{"compound": "Bi4PO4Br", "space_group": "C2/m", "method": "PBE", "avg. NN distance at the Br site (4 neighbors) [angstrom]": 3.319}
{"compound": "BrNa2O8P", "space_group": "P3", "method": "PBEsol", "remark": "doubtful", "avg. NN distance at the Br site (4 neighbors) [angstrom]": 1.635}